First-principles data

[transition-state theory on HSE06-D3(BJ)//r2SCAN+rVV10] α-cristobalite SiO2(101) with 4.9 single silanols per nm², reaction O-WCl4* + H2O + H2O → O-WCl3(OH)* + HCl + H2O (co-reactant's ligand exchange; following O-H* + WCl5 → O-WCl4* + HCl; the grafted W is bonded to one O and one OH of the surface), 1.63 nm² cell (remark: r2SCAN+rVV10 missed its lab check on barriers; a higher saddle may lie on the way; a lower path may exist; the products lie above the transition state; the saddle may be that of another motion): log10(k/s⁻¹) from the adsorbed state at 100 °C = -2.6, log10(k/s⁻¹) from the adsorbed state at 200 °C = 1.2, log10(k/s⁻¹) from the adsorbed state at 300 °C = 3.7, log10(k/s⁻¹) from the adsorbed state at 400 °C = 5.4
[transition-state theory on HSE06-D3(BJ)//r2SCAN+rVV10] α-Al2O3(0001) hydroxylated to 15.3 bridging OH/nm², reaction O-H* + O-Al(OMe)2* → (O)2Al(OMe)* + MeOH (later ligand exchange; following O-H* + Al(OMe)3 → O-Al(OMe)2* + MeOH; the grafted Al is bonded to one O and two OH of the surface), simulation box cross-sectional area: 1.37 nm2 (remark: r2SCAN+rVV10 missed its lab check on barriers; the products lie above the transition state): log₁₀(k/s⁻¹) for barrier crossing at 100 °C = 9.1, log₁₀(k/s⁻¹) for barrier crossing at 200 °C = 10.0, log₁₀(k/s⁻¹) for barrier crossing at 300 °C = 10.5, log₁₀(k/s⁻¹) for barrier crossing at 400 °C = 10.9
[transition-state theory on r2SCAN+rVV10] (2×1)-reconstructed Si0.5Ge0.5(100) surface with each dimer atom terminated by one chlorine atom, etch step (*Si)SiCl3 → *SiCl + SiCl2(g) (SiCl2 leaving; once the site has reacted with 2 Cl2), at the Si coordinated before reaction to three Cl (2.05, 2.05, 2.06 Å) and one Si (2.46 Å), the 2.06 Å and 2.46 Å bonds breaking, 1.22 nm² cell (remark: this method missed its lab check on barriers; includes the strain of a crowded layer; one random arrangement of the alloy; the products lie above the transition state): log10(k/s⁻¹) for barrier crossing at 25 °C = -0.7, log10(k/s⁻¹) for barrier crossing at 250 °C = 5.3, log10(k/s⁻¹) for barrier crossing at 600 °C = 8.4
[transition-state theory on r2SCAN+rVV10] (0001) surface of β-Si3N4 covered with NH2 (6.0 nm⁻²) and NH (6.0 nm⁻²), reaction Ta-N-H* + AlCl3 → Ta-N-AlCl2* + HCl (next cycle's ligand exchange; following N-H* + TaCl5 → N-TaCl4* + HCl and then N-TaCl4* + NH3 → N-TaCl3(NH2)* + HCl and then N-TaCl3(NH2)* + NH3 → N-TaCl2(NH2)2* + HCl and then N-TaCl2(NH2)2* + NH3 → N-TaCl(NH2)3* + HCl and then N-TaCl(NH2)3* + NH3 → N-Ta(NH2)4* + HCl; the grafted Ta is bonded to one NH of the surface), simulation box cross-sectional area: 1.50 nm2 (remark: this method missed its lab check on barriers; a higher saddle may lie on the way; a lower path may exist; the products lie above the transition state): lg k, k in s⁻¹, for barrier crossing from an intermediate at 100 °C = -4.0, lg k, k in s⁻¹, for barrier crossing from an intermediate at 200 °C = -0.4, lg k, k in s⁻¹, for barrier crossing from an intermediate at 300 °C = 1.9, lg k, k in s⁻¹, for barrier crossing from an intermediate at 400 °C = 3.5
[transition-state theory on HSE06-D3(BJ)//r2SCAN+rVV10] hydroxylated m-HfO2(-111) (2.3 terminal OH nm⁻², 2.3 bridging OH nm⁻²), reaction O-Ta(NMe2)4* + H2O → O-Ta(NMe2)3(OH)* + HNMe2 (co-reactant's ligand exchange; following O-H* + Ta(NMe2)5 → O-Ta(NMe2)4* + HNMe2; the grafted Ta is bonded to one O and one OH of the surface), slab model with a 1.31 nm² lateral cell (remark: r2SCAN+rVV10 missed its lab check on barriers; a barrierless path may exist; the barrier may be largely the molecule's release from another site): log10(k/s⁻¹) from the adsorbed state at 400 °C = 4.3
[transition-state theory on RPBE//r2SCAN+rVV10] amorphous Si2N2O surface with 1.7 NH2/nm², 3.4 OH/nm² and 3.4 NH/nm², etch step (*N)(*O)2Si(NH2) + HF(g) + H2O(g) → (*O)2SiF(NH2) + *NH + H2O(g) (HF breaking the Si-N back bond, with H2O as the proton's relay), Si site with initial bond lengths Si-O 1.63, 1.64 Å and Si-N 1.71, 1.72 Å, breaking the 1.72 Å bond, 1.18 nm² cell (remark: r2SCAN+rVV10 missed its lab check on barriers; a higher saddle may lie on the way; its edge-sharing tetrahedra may be unusually reactive; one patch of a glass that a learned potential made; one site of one small amorphous model; the surface is metastable, as it has a lower form): log10(k/s⁻¹) for barrier crossing from the adsorbed state at 25 °C = -11.0, log10(k/s⁻¹) for barrier crossing from the adsorbed state at 250 °C = -1.1, log10(k/s⁻¹) for barrier crossing from the adsorbed state at 600 °C = 4.1
[transition-state theory on r2SCAN+rVV10] H:Si(100)-2×1 with both atoms of every dimer singly terminated, reaction Si-H* + AlMe3 → Si-Me* + AlHMe2 (ligand's swap with surface hydrogen), simulation box cross-sectional area: 1.18 nm2 (remark: not checked against measurements): log10(k/s⁻¹) from the adsorbed state at 300 °C = 3.5, log10(k/s⁻¹) from the adsorbed state at 400 °C = 4.7
[transition-state theory on rev-vdW-DF2//r2SCAN+rVV10] hydroxylated wurtzite ZnO(10-10), with 3.0 terminal OH, 3.0 bridging OH and 3.0 H2O per nm², reaction O-H* + Si2Cl6 → O-Si(SiCl3)Cl2* + HCl (first ligand exchange; SiCl3 = trichlorosilyl), 1.34 nm² cell (remark: r2SCAN+rVV10 missed its lab check on barriers; a barrierless path may exist; a lower path may exist; a more strongly bound state lies off this path): log10(k/s⁻¹) from the adsorbed state at 100 °C = 7.3, log10(k/s⁻¹) from the adsorbed state at 200 °C = 8.5, log10(k/s⁻¹) from the adsorbed state at 300 °C = 9.2, log10(k/s⁻¹) from the adsorbed state at 400 °C = 9.7
[transition-state theory on HSE06-D3(BJ)//r2SCAN+rVV10] hydroxylated bixbyite In2O3(111) with 3.4 bridging OH/nm², reaction OH* + NH3 → NH2* + H2O (surface group's replacement), slab model with a 1.78 nm² lateral cell (remark: not checked against measurements; the barrier may be largely the molecule's release from another site; the products lie above the transition state): log10(k/s⁻¹) from the adsorbed state at 400 °C = 5.7
[transition-state theory on HSE06-D3(BJ)//r2SCAN+rVV10] otherwise clean Ge(001)-2×1, reaction CH3* + H* → CH4(g) (recombinative desorption) at the two atoms of one dimer (Ge-CH3 and Sn-H), 2.56 nm² cell (remark: r2SCAN+rVV10 missed its lab check on barriers; the surface rearranged as it relaxed): log10 of the rate constant in s⁻¹ at 300 °C = -2.5, log10 of the rate constant in s⁻¹ at 400 °C = -0.1, log10 of the rate constant in s⁻¹ at 500 °C = 1.7
[transition-state theory on RPBE//r2SCAN+rVV10] otherwise clean GaSb(110), reaction Cl* + H* → HCl(g) (recombinative desorption) at two bonded surface atoms (Ga-Cl and Sb-H), 1.58 nm² cell (remark: r2SCAN+rVV10 missed its lab check on barriers): log10 of the rate constant in s⁻¹ at 400 °C = 5.2, log10 of the rate constant in s⁻¹ at 550 °C = 6.7, log10 of the rate constant in s⁻¹ at 700 °C = 7.7
[transition-state theory on RPBE//r2SCAN+rVV10] pristine GaAs(110) surface, reaction H2S → SH* + H* (dissociative adsorption), slab model with a 1.35 nm² lateral cell (remark: r2SCAN+rVV10 missed its lab check on barriers): log10(k/s⁻¹) from the adsorbed state at 300 °C = 5.2, log10(k/s⁻¹) from the adsorbed state at 400 °C = 6.3
[transition-state theory on HSE06-D3(BJ)//r2SCAN+rVV10 with a ωB97M-V cluster correction] otherwise H-terminated Ge(110), reaction F* + H* → HF(g) (recombinative desorption) at two bonded surface atoms (Ge-F and Ge-H), slab model with a 1.36 nm² lateral cell (remark: r2SCAN+rVV10 missed its lab check on barriers): log10 of the rate constant in s⁻¹ at 300 °C = -6.4, log10 of the rate constant in s⁻¹ at 400 °C = -3.5, log10 of the rate constant in s⁻¹ at 500 °C = -1.3
[transition-state theory on rev-vdW-DF2//r2SCAN+rVV10] GaN (10-10) (clean surface, in-plane strain +1.5%), reaction NH3(g) → NH2* + H* (dissociative adsorption; NH2 goes to the Ga atom and H to the N atom) at two bonded surface atoms (bare Ga and bare N), slab model with a 1.35 nm² lateral cell (remark: r2SCAN+rVV10 missed its lab check on barriers): log10(k/s⁻¹) from the adsorbed state at 700 °C = 9.7, log10(k/s⁻¹) from the adsorbed state at 900 °C = 10.3, log10(k/s⁻¹) from the adsorbed state at 1100 °C = 10.8
[transition-state theory on RPBE//r2SCAN+rVV10] Ta(110) with 0.8×10¹⁴ Cl/cm² on its terrace, etch step *TaCl2 + *Cl → TaCl3(g) (the Ta is an adatom, and takes Cl from the terrace), periodic surface cell, 1.23 nm² in area (remark: not checked against measurements; a higher saddle may lie on the way; the products lie above the transition state; the saddle may be that of another motion): log10 of the rate constant for crossing the barrier (in s⁻¹) at 25 °C = 1.0, log10 of the rate constant for crossing the barrier (in s⁻¹) at 250 °C = 6.0, log10 of the rate constant for crossing the barrier (in s⁻¹) at 600 °C = 8.7
[transition-state theory on RPBE//r2SCAN+rVV10] bare Al(111), reaction W(CO)5* → W(CO)4* + CO* (further dissociation; following W(CO)6 → W(CO)5* + CO*; the grafted W is bonded to three Al of the surface), 1.10 nm² cell (remark: not checked against measurements): log10 of the rate constant in s⁻¹ at 100 °C = 4.1, log10 of the rate constant in s⁻¹ at 200 °C = 6.0, log10 of the rate constant in s⁻¹ at 300 °C = 7.2, log10 of the rate constant in s⁻¹ at 400 °C = 8.1
[transition-state theory on ωB97M-V//r2SCAN+rVV10] AlN(10-10) fully covered by OH on the top Al sites and H on the top N sites, one per site, reaction O-H* + InMe3 → O-InMe2* + CH4 (first ligand exchange), slab model with a 0.93 nm² lateral cell (remark: r2SCAN+rVV10 missed its lab check on barriers): log10(k/s⁻¹) from the adsorbed state at 300 °C = 7.3, log10(k/s⁻¹) from the adsorbed state at 400 °C = 8.1